Calculated properties

Crystal & System & Method & Remark & Result \\
\hline
Si-substituted Hf0.5Zr0.5O2 with the tetragonal P42/nmc structure and an Si cation fraction of 6.25% & clamped to the polar phase's (001) plane at +2% biaxial strain, in its own lowest orientation, one quasi-random Hf15Zr15Si2O64 cell & r2SCAN+rVV10 & the tetragonal cell is distorted, and is tetragonal only on average & mean BEC of Si 3.92 e; mean BEC of Hf 5.16 e; mean BEC of Zr 5.23 e; mean BEC of O -2.56 e \\
silicon-doped ZrO2, monoclinic P21/c polymorph, 6.25% cation-site doping & clamped to the polar phase's (001) plane at +3% biaxial strain, in its own lowest orientation, one quasi-random Zr30Si2O64 cell & r2SCAN+rVV10 & - & mean BEC of Si 3.86 e; mean BEC of Zr 5.25 e; mean BEC of O -2.58 e \\